First-principles data

[PBEsol on HSE06 geometries] HfZrO4 (Pc), W on Hf's site next to a vacancy of Zr, polar orthorhombic phase, Hf and Zr in alternate (001) planes, charge -3, spin 1/2, about C1 symmetry, nucleus: O with 1 W at 1.94 Å, 1 Zr at 2.21 Å and 1 Hf at 2.24 Å, 1.94 Å from the atom with the most spin: isotropic part of the ¹⁷O hyperfine tensor = 1.82 MHz, ¹⁷O anisotropic HFCC A_aniso (A∥ = A_iso + 2A_aniso) = -8.57 MHz, CQ(¹⁷O) = 2.70 MHz, N↑ − N↓ in the atom's Voronoi cell = 0.068 electrons
[HISS] a Ge dangling bond (backed by two Ge and one O) near the interface of HfO2 on Ge(001), 0.4 Å into the Ge from interface 2, the lower (001) face of Ge against HfO2, total charge 0, reaction: Ge-H + H2O → Ge-OH + H2 (remark: one path at one site in one model; an end point may not be fully relaxed; may include a change elsewhere in the stack; not checked against measurements): ΔE of the final state (reference: passivated site alone at q = 0 and free H2O) = -0.04 eV
[PBEsol ΔSCF on r²SCAN+rVV10 geometries] hydroxylated m-ZrO2(-111) at a bridging OH coverage of 4.5 nm⁻², surface Zr atom (bonded to 6 O, and to O of the adsorbate; 1.6 Å below the adsorbate-free surface's top heavy atom) beside intact adsorbed butanal, surface coverage 0.75 nm⁻² (remark: its lab check passed, but had no case like this; its calibration, in a metal, may not carry over; a bond of the surface opens; less sure for a transition metal in a compound): Zr 3d5/2 core ionization energy (relative to the vacuum level of the surface with no adsorbate, calibrated using one experimental peak) = 185.72 eV
[PBE0-D3(BJ)/SMD//B3LYP-D4] aqueous OH⁻ attack on the Sn-O bond joining Sn(CH3)2(OH) and OSn(OH)2CH3 in a tin-oxo resist cluster model, hydrolysis in 1 M etchant with 3 extra explicit solvent waters (remark: this method missed its lab check; includes the metal's uptake of water; the metal may hold too few waters; forms with a further bridge, which can be much lower, were left out): reactant-complex free energy at 25 °C, referenced to the free reactants = -17.5 kJ mol⁻¹, ΔGPC relative to isolated reactants (T = 25 °C) = -16.7 kJ mol⁻¹
[HSE06+rVV10 on r²SCAN+rVV10 geometries] one Pb atom on free-standing monolayer 1H-MoSe2 with one Mo vacancy (remark: not checked against measurements; leaving the opening costs more): through-sheet diffusion barrier from the deepest site = 1.60 eV
[LAK on r²SCAN geometries] amorphous In-Ga-Zn-O (In:Ga:Zn = 4:1:1), O atom (bonded to 3 In and 1 Ga; 3.14 Å from the defect) at an O vacancy holding one H (charge +1; as H on metal; the missing O was bonded to 2 In and 1 Ga; nearest metals Ga at 1.7 Å, In at 2.4 Å, In at 2.6 Å, In at 3.3 Å and In at 3.6 Å) (remark: such values missed their lab check; a learned potential made the glass; the sign means little, as η is near 1): ¹⁷O NMR quadrupolar coupling parameter C_Q = -1.85 MHz
[r²SCAN with half a core hole] non-crystalline In-Ga oxide of metal composition In:Ga = 1:1, O atom (neighbours Ga at 1.90 Å (which has 4 O), Ga at 1.93 Å (4 O), Ga at 1.98 Å (5 O); 2.38 Å from the defect) at an O vacancy (charge 0; the missing O was bonded to 3 Ga; nearest metals Ga at 1.5 Å, Ga at 1.6 Å, Ga at 2.4 Å, In at 3.4 Å and Ga at 3.4 Å), 1 eV smearing, energy calibration from the experimental ZnO peak position (remark: such values missed their lab check; a learned potential made the glass): O K-edge onset energy (σ = 0.25 Mb) = 532.57 eV, center of gravity of the O K-edge absorption from 528 to 548 eV = 538.80 eV, energy of the absorption maximum in the single-peaked O K-edge spectrum = 537.0 eV
[ωB97M-V/SMD//B3LYP-D4 with 12 explicit outer waters] aqueous [Bi(C2H8N2)(OH)(H2O)4]²⁺, pentagonal bipyramidal, singlet, ligand bound by 2 amine N; ligand, in any protonation state: ethylenediamine: net IAO charge on the outer-sphere waters = 0.27 e
[r²SCAN+rVV10] amorphous Si2N2O with 1.7 NH2, 3.4 OH and 3.4 NH per nm², reaction NH2* + N2H4 → NHNH2* + NH3 (surface group's replacement), 1.18 nm² cell (remark: not checked against measurements; its edge-sharing tetrahedra may be unusually reactive; one patch of a glass that a learned potential made): barrier height ΔE‡ referenced to the adsorbed reactant state = 1.46 eV, transition-state energy relative to the separated reactants = 0.48 eV, reverse activation energy relative to the adsorbed products = 1.09 eV
[rev-vdW-DF2 on r²SCAN+rVV10 geometries] InGaZnO4 glass, reaction Zn-O + H2 → Zn-H + H-O of one molecule with one Zn-O bond, site: one bond selected for low TS energy, length: 2.05 Å, attacked Zn neighbours: 4 O, leaving O neighbours: 2 Ga + 2 Zn, angles to the bond at O: 99°, 113°, 126° (remark: barely checked against measurements; a learned potential made the glass; other bonds change too; probably about 0.2 eV too low, to judge by coupled cluster on molecules; the search is unsure in glasses with a metal; reducing the cations instead may be far more favourable): ΔE‡ (relative to the separated gas molecule and glass) = 0.79 eV, activation barrier ΔE‡ referenced to the molecule's most stable precursor state at the bond = 0.81 eV
[r²SCAN on HSE06 geometries] c-silicon, Au_Si-Se_Si pair, charge 0, spin 1/2, about Cs symmetry, nucleus: Si with 3 Si at 2.32 to 2.33 Å and 1 Au at 2.35 Å, 2.35 Å from the atom with the most spin (remark: sensitive to the k-mesh; the isotropic part lacks core polarization): ²⁹Si Fermi contact term = 22.7 MHz, anisotropic part b of the silicon-29 hyperfine interaction (where A∥ = a + 2b) = 0.81 MHz
[rev-vdW-DF2//r²SCAN+rVV10] OH-terminated amorphous SiO2 (4.1 OH/nm²), reaction O-H* + O-SiH2Me* → (O)2SiHMe* + H2 (later ligand exchange; following O-H* + SiH3Me → O-SiH2Me* + H2; the grafted Si is bonded to one O of the surface), 1.45 nm² slab cell (remark: r2SCAN+rVV10 missed its lab check on barriers; one patch of a glass that a learned potential made): activation energy Ea = 1.30 eV, reverse activation energy from the adsorbed products = 2.01 eV
[r²SCAN] amorphous In-Ga-Zn-O (In:Ga:Zn = 2:1:2), In atom (bonded to 5 O and 1 H; to 5 O without the defect; 1.96 Å from the defect) at an O vacancy with one H 3.5 Å away (charge -1; as H on metal; the missing O was bonded to 2 In and 1 Zn; the metals nearest to the vacant site are In at 1.6 Å, Zn at 1.7 Å, Zn at 1.8 Å, In at 3.6 Å and Zn at 4.0 Å) (remark: such values missed their lab check, which had only other elements; a learned potential made the glass; metals trap two of the electrons, and in HSE06 such forms are almost never as stable as charge +1): C_Q (e²qQ/h) of ¹¹⁵In = -118 MHz, asymmetry parameter of the nuclear quadrupole interaction = 0.15
[PBEsol on HSE06 geometries] rutile GeO2 (P42/mnm), Ni on Ge's site, charge -2, spin 1, about D2h symmetry, nucleus: O with 2 Ge at 1.81 Å and 1 Ni at 1.99 Å, 1.99 Å from the atom with the most spin, mean of 4 alike: isotropic part of the ¹⁷O hyperfine tensor = -28.3 MHz, ¹⁷O anisotropic HFCC A_aniso (A∥ = A_iso + 2A_aniso) = -5.94 MHz, N↑ − N↓ in the atom's Voronoi cell = 0.063 electrons
[LAK on r²SCAN geometries] non-crystalline Ga-Zn oxide of metal composition Ga:Zn = 1:1, O atom (bonded to 4 Zn; 3.94 Å from the defect) at an O vacancy holding two H (charge 0; as two H on metals; the missing O was bonded to 2 Ga and 1 Zn; nearest metals Ga at 1.8 Å, Ga at 2.1 Å, Zn at 2.1 Å, Ga at 3.5 Å and Zn at 3.7 Å) (remark: such values missed their lab check; a learned potential made the glass): ¹⁷O NMR quadrupolar coupling parameter C_Q = 2.03 MHz
[r²SCAN molecular dynamics] bare Ru(10-10) surface, recoil ejection of Ru from the surface, Ru at the very top of the surface launched straight out along the normal, 8×Ru-Ru bonds, A = 0.92 nm², T = 0 K (remark: this method missed its lab check on differences between elements' cohesive energies; r2SCAN probably overstates the slab's magnetism; from the kinematics of one elastic head-on hit from behind, so not a sputtering threshold): binary-collision lower limit on the He ion energy needed for the threshold recoil = 54.4 eV, binary-collision lower limit on the Ne ion energy needed for the threshold recoil = 14.4 eV, binary-collision lower limit on the Ar ion energy needed for the threshold recoil = 9.81 eV, binary-collision lower limit on the Kr ion energy needed for the threshold recoil = 8.04 eV, binary-collision lower limit on the Xe ion energy needed for the threshold recoil = 8.11 eV, electron beam energy at the knock-on threshold = 287 keV